- Ge2 Nb3 Si2 Zr1 (space group Pmm2), under an applied pressure of 12 GPa: PBE atomic volume 15.8 A^3/atom
- Bi1 Li2 O6 Sb1 (space group P4/m), under an applied pressure of 9 GPa: PBE unit cell dimension a 5.409 Å, unit-cell parameter c 3.985 Å, D_calc 6.276 g/cm^3, average distance from each atom to its closest neighbor 2.052 Å, minimum first-shell coordination distance d_min of Li 2.343 Å, longest Li–neighbour distance in the first coordination sphere 2.343 Å
- Se1 Te3 V1 W1 (space group P3m1): LDA near-Fermi-level density of states (DOS, window half-width ≈ 0.2 eV) 0.351 states/eV per atom, spin polarisation of the electronic states near the Fermi level -39.69 %, highest spin magnetic moment among all atomic sites 0.817 μ_B
- As1 Ga1 P2 Se6 (space group P21): PBE direction-averaged hole mass m_h (harmonic mean) 0.642 m_e
- MnCuTe2 (space group P-3m1): PBE atomic volume 22.1 A^3/atom
- Fe3Co2Ni2 (space group Cm), +4.5% biaxial strain in the (010) plane: MACE-MPA-0 (machine-learned potential) atomic volume 12.1 A^3/atom
- 1T-HfSe2 (space group P-3m1), +1.5% biaxial strain in the (0001) plane: PBE+D3(BJ) frequency of the lowest Γ-point optical mode (negative values denote imaginary frequencies) 99.08 cm-1
- Ga1 Sb11 (space group Cm): LDA E_f 0.03 eV/atom
- rhombohedral Sb (space group R-3m), +0.75% biaxial strain in the (0001) plane: LDA (remark: doubtful) near-Fermi-level density of states (DOS, window half-width ≈ 0.2 eV) 0.082 states/eV per atom
- ordered YSc0.5In0.5N2 (space group C2/m), +2% isotropic strain within the (100) plane: HSE06 calculated bandgap energy 1.92 eV
- As2 Gd1 Os2 (space group P4/nmm): PBE+U magnetization M 0.00 μB per atom
- Hf2 S8 Sn1 Ti1, two-dimensional structure: PBEsol electron affinity (EA) 5.78 eV
- ordered Ge0.125Si0.875 (space group Amm2): LDA (remark: doubtful) electron effective mass m* 0.32 m_e
- indium oxide (space group Pbcn): rSCAN calculated E_g (direct) 1.545 eV; vs expt.: In2O3 (cubic bixbyite, Ia-3): optical gap 3.75 eV
- Mg3 N4 Sc2 (space group C2/c): PBE direction-averaged hole mass m_h (harmonic mean) 0.520 m_e
- ScAlN2 (space group P4/mmm), at 6 GPa: SevenNet-0 (machine-learned potential) (remark: without LO-TO splitting) highest-frequency Γ mode without LO–TO splitting 671 cm-1